First-principles data

* Cd4Te3Se [Pmm2], Se on Cd's site, site 1a at 0 0 0: r2SCAN+rVV10 with HSE06 band edges (remark: further charges may be stable) unpaired electrons (charge +1) 1, unpaired electrons (charge 0) 0.00, unpaired electrons (charge -2) 0.00
* NdMn2Si2 [I4/mmm], (001) surface, ending in Nd over Si and, on the other side, ending in Si over 2 Mn: r2SCAN mean surface energy 1.67 J/m², mean tensile surface stress averaged over directions 0.3 N/m
* tetragonal Mg2CdZn2Te5 [I-4m2], Li_Mg, growth conditions giving the lowest defect formation energy: r2SCAN+rVV10 with HSE06 band edges (remark: further charges may be stable) formation energy with Fermi level in mid gap 0.02 eV
* Sr2ZnP2 [Cmc21], La on Sr's site, site 4a at 0 0.03 0, in the growth that favours it most: r2SCAN+rVV10 with HSE06 band edges formation energy with Fermi level at valence band top (charge +1) -0.55 eV, formation energy with Fermi level at valence band top (charge 0) 0.98 eV